Computed values

Task: estimate the MACE-MPA-0 (machine-learned potential) result for tetragonal BaPbTiO4 (space group I4mm, tetragonal).
Answer: lowest optical phonon frequency at Γ (imaginary shown as negative) -112.1 cm^-1

Q: What does Stillinger-Weber (force field) give for orthorhombic ordered Cd0.25Hg0.75S0.25Te0.75 (space group Pmm2, orthorhombic)?
A: The lowest optical phonon frequency at Γ (imaginary shown as negative) is 42.09 cm^-1.

Task: estimate the GGA-PBEsol result for CaMgTe4 (space group P21/c) (remark: doubtful).
Answer: lowest optical phonon frequency at Γ (imaginary shown as negative) 26.40 cm^-1

Task: estimate the GGA-PBEsol result for MgCrO4 (space group I41/amd).
Answer: lowest optical phonon frequency at Γ (imaginary shown as negative) 68.74 cm^-1, mean clamped-ion dielectric constant 4.191 and direction-averaged n(0) 2.047

Task: estimate the MACE-MPA-0 (machine-learned potential) result for rhombohedral Ti3Mo3Co7 (space group R3m, rhombohedral).
Answer: lowest optical phonon frequency at Γ (imaginary shown as negative) 71.50 cm^-1

Q: What does PET-MAD-S 1.6 (machine-learned potential) give for a two-dimensional (2D) nanosheet of SnCdSSe (remark: doubtful: it relaxed to a cell whose proportions differ from the given one's by over 8%)?
A: The lowest optical phonon frequency at Γ (imaginary shown as negative) is 65.46 cm^-1.

Q: What does rigid-ion Morse (force field) give for tetragonal BaTiO3 (remark: doubtful)?
A: The lowest optical phonon frequency at Γ (imaginary shown as negative) is 191.7 cm^-1.

Task: estimate the GGA-PBEsol result for trigonal Cd2MgF6 (space group P-3m1, trigonal).
Answer: lowest optical phonon frequency at Γ (imaginary shown as negative) 80.66 cm^-1, mean clamped-ion dielectric constant 2.671, direction-averaged n(0) 1.635 and double refraction (n_e − n_o) -0.001

Q: What does revPBE+D3(BJ) give for PbSi3C2Ge2 (space group P3m1)?
A: The lowest optical phonon frequency at Γ (imaginary shown as negative) is 50.99 cm^-1.

Q: What does PW91 give for cubic PtAg3 (space group Pm-3m, cubic)?
A: The lowest optical phonon frequency at Γ (imaginary shown as negative) is 106.3 cm^-1.

Task: estimate the bond-order (force field) result for trigonal Cd3Se2Te (space group P3m1, trigonal) (+1% equibiaxial strain in (0001)).
Answer: lowest optical phonon frequency at Γ (imaginary shown as negative) 46.83 cm^-1

Q: What does PET-OMAD-S+D3(BJ) (machine-learned potential) give for InGa3Te4 (space group P3m1)?
A: The lowest optical phonon frequency at Γ (imaginary shown as negative) is 24.54 cm^-1.

Q: What does SevenNet-0 (machine-learned potential) give for AuAsTe2 (space group P3m1) (remark: doubtful: it relaxed to a cell whose proportions differ from the given one's by over 8%)?
A: The lowest optical phonon frequency at Γ (imaginary shown as negative) is 31.06 cm^-1.

Task: estimate the DFT-LDA result for Li3Ga (space group Fm-3m) (on the lattice of Li3Ag).
Answer: lowest optical phonon frequency at Γ (imaginary shown as negative) 206.0 cm^-1

Task: estimate the PET-OMat-S (machine-learned potential) result for orthorhombic Fe2Co3Pt (space group Cmmm, orthorhombic).
Answer: lowest optical phonon frequency at Γ (imaginary shown as negative) -52.00 cm^-1

Q: What does GGA-PBEsol give for cubic NiGeC (space group F-43m, cubic) (same cell size and shape as NiSiC)?
A: The lowest optical phonon frequency at Γ (imaginary shown as negative) is 215.2 cm^-1.

Q: What does GGA-PBE give for cubic Zn2Pb (space group Fd-3m, cubic)?
A: The lowest optical phonon frequency at Γ (imaginary shown as negative) is 54.89 cm^-1.

Task: estimate the SevenNet-l3i5+D3(BJ) (machine-learned potential) result for rhombohedral ordered InSe0.5S0.5 (space group R3m, rhombohedral).
Answer: lowest optical phonon frequency at Γ (imaginary shown as negative) 34.36 cm^-1

Task: estimate the GGA-PBE result for a two-dimensional (2D) nanosheet of NbSe2 (+0.5% in-plane biaxial strain).
Answer: lowest optical phonon frequency at Γ (imaginary shown as negative) 123.3 cm^-1

Task: estimate the MACE-MPA-0 (machine-learned potential) result for rhombohedral GaYO3 (space group R-3c, rhombohedral).
Answer: lowest optical phonon frequency at Γ (imaginary shown as negative) -106.1 cm^-1

Q: What does PET-OMat-S (machine-learned potential) give for tetragonal PbSnSSe (space group P4/mmm, tetragonal)?
A: The lowest optical phonon frequency at Γ (imaginary shown as negative) is -113.0 cm^-1.

Task: estimate the DFT-LDA result for rhombohedral MoS2 (+1.5% equibiaxial strain in (0001)).
Answer: lowest optical phonon frequency at Γ (imaginary shown as negative) 288.5 cm^-1

Task: estimate the MACE-MPA-0 (machine-learned potential) result for tetragonal Mg3S2Se (space group I-4m2, tetragonal).
Answer: lowest optical phonon frequency at Γ (imaginary shown as negative) 84.97 cm^-1

Task: estimate the SevenNet-0 (machine-learned potential) result for GeSnO3 (space group Amm2).
Answer: lowest optical phonon frequency at Γ (imaginary shown as negative) -224.2 cm^-1

Q: What does GGA-PBE give for monoclinic Sc4InAlN6 (space group C2/m, monoclinic) (uniaxial strain ε = -1% along [001])?
A: The lowest optical phonon frequency at Γ (imaginary shown as negative) is 123.2 cm^-1.

Q: What does GGA-PBEsol give for a two-dimensional (2D) nanosheet of CoCl2 (+1.5% uniaxial strain along the shortest lattice vector, other dimensions fixed)?
A: The lowest optical phonon frequency at Γ (imaginary shown as negative) is 154.9 cm^-1.

Q: What does GGA-PBEsol give for tetragonal NaLaTi2O6 (space group I-42m, tetragonal)?
A: The lowest optical phonon frequency at Γ (imaginary shown as negative) is -63.69 cm^-1, the mean clamped-ion dielectric constant is 6.609, the direction-averaged n(0) is 2.571 and the double refraction (n_e − n_o) is 0.023.

Task: estimate the PET-OMat-S (machine-learned potential) result for TiMoN2 (space group P63/mmc) (-3% biaxial strain in the (0001) plane, other dimensions held).
Answer: lowest optical phonon frequency at Γ (imaginary shown as negative) 137.2 cm^-1

Q: What does GGA-PBEsol give for cubic CdRh2O4 (space group Fd-3m, cubic)?
A: The lowest optical phonon frequency at Γ (imaginary shown as negative) is 118.0 cm^-1 and the double refraction (n_e − n_o) is 0.000.

Task: estimate the PET-OMat-S (machine-learned potential) result for tetragonal CoPdGeSi (space group P4mm, tetragonal).
Answer: lowest optical phonon frequency at Γ (imaginary shown as negative) 130.9 cm^-1

Q: What does GGA-PBE give for B2 CoFe (space group Pm-3m) (-3% uniaxial strain along [110])?
A: The lowest optical phonon frequency at Γ (imaginary shown as negative) is 233.8 cm^-1.

Q: What does GGA-PBEsol give for cubic Ba2TiPbO6 (space group Fm-3m, cubic)?
A: The lowest optical phonon frequency at Γ (imaginary shown as negative) is -27.12 cm^-1, the mean clamped-ion dielectric constant is 6.095, the direction-averaged n(0) is 2.469 and the double refraction (n_e − n_o) is 0.000.